{"compound": "Pt3Se4S2", "space_group": "R3", "system": "neutral vacant S site (site 2 of 2), 36-site supercell", "method": "PBE+D3(BJ)", "density of states within about 0.4 eV of the Fermi level [states/eV per atom]": 0.248}
{"compound": "In5NAs4", "space_group": "Cm", "system": "neutral vacant As site (site 4 of 4), 30-site supercell", "method": "DFT-r2SCAN", "density of states within about 0.4 eV of the Fermi level [states/eV per atom]": 0.108}
{"compound": "L11 NiCu", "space_group": "R-3m", "method": "DFT-PBEsol", "density of states within about 0.4 eV of the Fermi level [states/eV per atom]": 1.145}
{"compound": "CaAl2Ge2", "space_group": "P-3m1", "system": "Ga-for-Al substitution, substituted fraction x = 1/12", "method": "DFT (LDA)", "density of states within about 0.4 eV of the Fermi level [states/eV per atom]": 0.137}